Simulation summary

Task: estimate the r²SCAN+SOC result for the (110) surface of Sc2HfIn (P4/mmm) (9.2 Å film).
Answer: work function Φ 3.72 eV